tetragonal HfRu₅Si₄ in P4/mmm by optB88-vdW -> density of electronic states g(E) within roughly 0.2 eV on either side of the Fermi level 0.316 states/eV per atom
trigonal LaMnO₆Sb in P312 by mBEEF (remark: doubtful: it includes the strain energy of another functional's geometry) -> formation energy per atom -2.5 eV atom⁻¹
tetragonal Ag₂AuNi in P4/mmm, at p = 3 GPa by r2SCAN meta-GGA (remark: doubtful: the average over energy may be far from the value at the Fermi level itself, and can even change the other way) -> density of electronic states g(E) within roughly 0.2 eV on either side of the Fermi level 0.574 states/eV per atom
FeTlO3 in R-3 by AK13 -> total magnetic moment per atom 0.0 μ_B/atom
tetragonal Co₈Cr in I4/mmm by PET-OMat-S (machine-learned potential) (remark: without LO-TO splitting) -> highest phonon wavenumber at q = 0 (without LO–TO splitting) 239 cm^-1
NbW3S3Se5 in P3m1, +2% biaxial strain in the (0001) plane by r2SCAN+D3(BJ) -> calculated band gap E_g 0.0 eV
rhombohedral F₆InRh in R-3 by DFT-LDA (remark: doubtful) -> directionally averaged hole effective mass (harmonic mean) 6.022 m0
monoclinic Ag₃Ba₃CaPd₃Sr₂ in C2 by HSE06 hybrid DFT -> calculated band gap E_g 0.0 eV
rhombohedral Ba₄CdLi₃Pd₄Zn₄ in R3m by AM05 (remark: doubtful: it includes the strain energy of another functional's geometry) -> formation energy per atom -0.3 eV atom⁻¹
rhombohedral Ag₃CuSe₂ in R32 by rVV10+SOC (remark: doubtful: it includes the strain energy of another functional's geometry) -> formation energy per atom 0.0 eV atom⁻¹
tetragonal Al₆CaSc in P4/mmm by N12 -> atomic volume 18 Å³ per atom
orthorhombic Mg₂Se₄TeZn₃ in Imm2 by r2SCAN-L (remark: doubtful: it includes the strain energy of another functional's geometry) -> formation energy per atom -0.9 eV atom⁻¹